First-principles data

transition-state theory with Eckart tunneling on CCSD(T)//ωB97X-D3(BJ) gives the gas-phase protolysis SiClF(CH3)2 + HF → SiClF2CH3 + CH4 (remark: the same calculation in ωB97M-V missed its lab check on rates) a log10 k_HPL at 100 °C (k in cm³/molecule/s) of -35.4, a log10 k_HPL at 200 °C (k in cm³/molecule/s) of -30.8, a log10 k_HPL at 300 °C (k in cm³/molecule/s) of -27.8 and a log10 k_HPL at 400 °C (k in cm³/molecule/s) of -25.6.